First-principles data

Within r²SCAN ΔSCF on HSE06 geometries, an Al atom (bonded to 4 O at 1.74 to 1.84 Å; 2.8 Å from the defect's centre; 2.8 Å into the amorphous Al2O3 from the interface) at an O vacancy (charge +2; 4.3 Å into the amorphous Al2O3 from the interface) in a stack of Al$_2$O$_3$/Si(001) stack (remark: atoms' shifts narrowly missed their lab check; one small model of the interface; includes a wider rearrangement of the stack; an unsure alignment; the frozen core made Al's shifts 12% off in test molecules) is found to have an Al 2p CLS vs. mean BE inside defect-free a-Al$_2$O$_3$ of 0.36 eV.
Within PBEsol at r²SCAN's lattice, Al on In's site next to N on O's site in bixbyite In2O3 (Ia-3) (charge +2, C1 symmetry, local vibrational mode: the 3rd highest of 3 found about its light atoms, in a phonon gap) (remark: its lab check passed, but had no case like this) is found to have a harm. freq. of 269 cm^-1.